Computed values

At the r2SCAN+rVV10 level, monoclinic Bi₂GaIn (C2/m, monoclinic) shows a C11 of 69.4 GPa, a C12 of 35.5 GPa, a C13 of 22.0 GPa, a C22 of 84.8 GPa, a C23 of 40.2 GPa and a C33 of 64.8 GPa.
At the DFT (r2SCAN) level, LaTiTa3O11 (C2) shows a C11 of 294 GPa, a C12 of 148 GPa, a C13 of 119 GPa, a C22 of 229 GPa, a C23 of 123 GPa and a C33 of 370 GPa.
At the r2SCAN+U level, orthorhombic CoIrO₄ (Cmmm, orthorhombic) shows a C11 of 414 GPa, a C12 of 39.1 GPa, a C13 of 104 GPa, a C22 of 276 GPa, a C23 of 131 GPa and a C33 of 431 GPa.
According to DFT (r2SCAN), tetragonal AsCa₈P₅ (I-4, tetragonal) has a C11 of 102 GPa, a C12 of 26.7 GPa, a C13 of 25.7 GPa, a C33 of 107 GPa, a C44 of 22.8 GPa and a C66 of 19.7 GPa.